First-principles data

Formula  Symmetry  Method  Remark  Formation energy from the elements [eV atom⁻¹]
PbSi3C2Ge2  P3m1  MACE-MPA-0 (machine-learned potential)  doubtful: it includes the strain energy of another functional's geometry  0.28
cubic perovskite CsPbBr3  -  MS2  doubtful: it includes the strain energy of another functional's geometry  -1.40
TaSi5C4Ge2  P3m1  SevenNet-0 (machine-learned potential)  -  0.10
Sr2CP2Cl2  C2/m  PET-OMat-S+D3(BJ) (machine-learned potential)  -  -1.28
HfPtSi2  Pmmm  PBEsol  -  -0.64
Sr2BiNbO6  Pmm2  PBEsol  -  -2.42
Fe2Ni  P-3m1  MACE-MPA-0 (machine-learned potential)  -  0.06
Na3BrI2  P4/mmm  LDA  -  -1.52